{"formula": "Ag₃Cl₂At", "sg": "Imm2", "xc": "DFT (r2SCAN)", "remark": "doubtful", "hole mass (harmonic mean over directions) [m_e]": 0.721}
{"formula": "GaSb", "sg": "Pa-3", "xc": "DFT (PBEsol)", "density of states within about 0.4 eV of the Fermi level [states/eV per atom]": 0.216}
{"formula": "Zr₅Cd", "sg": "P4/mmm", "xc": "DFT (PBEsol)", "energy of formation [eV per atom]": -0.06}
{"formula": "TaNbRu", "sg": "I4mm", "xc": "HISS", "remark": "without LO-TO splitting", "top optical phonon [cm⁻¹]": 279}